Simulation summary

With DFT (PBEsol), we obtain for Ge₂N₂O (Imm2) a hole effective mass (harmonic mean over directions) of 1.355 mₑ.

With hybrid DFT (HSE06), we obtain for Ga₃AlPAs₃ (Pmm2) (-3% uniaxial strain along [100]) a computed band gap E_g of 1.60 eV.

With SevenNet-0 (machine-learned potential), we obtain for Ti2CoPtSi2 (R3m) (remark: doubtful: it relaxed to a cell whose proportions differ from the given one's by over 8%) a volume of 15.7 Å^3/atom.

Calculations on CrFe₅Al₂ (I4/mmm) (-2.4% uniaxial strain along [001]) with DFT-LDA yield a net magnetization of 0.46 μB per atom.

With mBEEF, we obtain for HfTiZr₂O₂ (P1) (at 4.5 GPa) a density of electronic states g(E) within roughly 0.4 eV on either side of the Fermi level of 0.314 states/eV per atom.

With DFT-LDA, we obtain for Hf₂PdZn (Fm-3m) a computed band gap E_g of 0.00 eV.

With DFT (r2SCAN), we obtain for Co₃GaAl₂In (C2/m) (-4.5% biaxial strain in the (001) plane, other dimensions held) a net magnetization of 0.15 μB per atom.

Calculations on Zn₂SnTe₄ (I-42m) with DFT (r2SCAN) yield an electron band mass of 0.41 mₑ.

Calculations on PtNi₇B₄ (Cmm2) with DFT (PBEsol) yield a density of electronic states g(E) within roughly 0.4 eV on either side of the Fermi level of 0.637 states/eV per atom, a modulus of rigidity (Hill average) of 91.55 GPa, a Hill Young's modulus E_H of 247.7 GPa, a Poisson's ratio ν_H in the Hill approximation of 0.352, an isotropic aggregate V_P of 6.339 km s⁻¹ and a polycrystalline transverse sound velocity of 3.025 km s⁻¹.

Calculations on Fe₂Pd₃Pt₂Ni (Amm2) (-4.5% uniaxial strain along [010]) with MACE-MPA-0 (machine-learned potential) yield a volume of 14.0 Å^3/atom.

With hybrid DFT (HSE06), we obtain for Pb₄SnSTe₄ (I4mm) a computed band gap E_g of 0.55 eV.

With rev-vdW-DF2, we obtain for Sn₂As₂Se (R-3m) a computed band gap E_g of 0.00 eV.